DFT results

CuBi2CsS4 [Cmc21, orthorhombic]
functional: r2SCAN+rVV10
ρ_calc: 5.96 g/cm^3
formation energy ΔEcp relative to the most competing phases: 3 meV per atom
E_coh per atom: 3.46 eV atom⁻¹

Cu3Ta2Ti2 [P6/mmm, hexagonal]
functional: PBE
ρ_calc: 10.35 g/cm^3
formation energy ΔEcp relative to the most competing phases: 47 meV per atom
E_coh per atom: 5.39 eV atom⁻¹
density of states at the Fermi level: 1.12 per eV per atom

AuCuI2 [Pccm, orthorhombic]
functional: optB86b-vdW
ρ_calc: 7.29 g/cm^3
formation energy ΔEcp relative to the most competing phases: 117 meV per atom

MnHgS2 [R3m, rhombohedral]
functional: r2SCAN+rVV10
ρ_calc: 5.70 g/cm^3
formation energy ΔEcp relative to the most competing phases: 41 meV per atom
E_coh per atom: 3.22 eV atom⁻¹